Simulation summary

According to vdW-DF3-opt2, CrOCl (space group Pmmn) has a shear modulus (isotropic average) of 31.0 GPa, a polycrystalline Young's modulus E of 75.9 GPa, an isotropic Poisson ratio ν of 0.223, a C11 of 148 GPa, a C12 of 28.1 GPa and a C13 of 16.3 GPa.